At the DFT-r2SCAN level, Mg₂TiNbN₄ in No. 10 shows an absorptive part of the interband relative permittivity at 0.5 eV of 2.4, an absorptive part of the interband relative permittivity at 0.75 eV of 1.7, an absorptive part of the interband relative permittivity at 1 eV of 0.34, an absorptive part of the interband relative permittivity at 1.25 eV of 0.13, an absorptive part of the interband relative permittivity at 1.5 eV of 0.16 and an absorptive part of the interband relative permittivity at 2 eV of 0.76.
At the DFT-r2SCAN level, Rh₃SnBi₂ in No. 63 shows a Rh 4d orbital occupancy per atom of 8.5, a DOS-weighted average of E − EF over occupied Rh 4d states of -2.44 eV, a Sn 5s orbital occupancy per atom of 1.4, a DOS-weighted average of E − EF over occupied Sn 5s states of -7.83 eV, a Sn 5p orbital occupancy per atom of 2.4 and a DOS-weighted average of E − EF over occupied Sn 5p states of -3.34 eV.